Simulation summary

Sr2Au2Al intermetallic (space group C2/m) by WC => density of states within about 0.4 eV of the Fermi level 0.634 states/eV per atom
PdAg2 intermetallic (space group Pnma), neutral Ag-site vacancy (VAg) (site 1 of 2), cell size N_atoms = 36 by DFT-HSE06 => density of states within about 0.4 eV of the Fermi level 0.257 states/eV per atom
Pt2Cu4Al9 (space group R3) by DFT-HSE06 => density of states within about 0.4 eV of the Fermi level 0.192 states/eV per atom
Ba2Zr6O13 (barium zirconium oxide) (space group C2/m), neutral Li in an interstitial position (Li(i)), cell size N_atoms = 42 by DFT-r2SCAN => density of states within about 0.4 eV of the Fermi level 0.230 states/eV per atom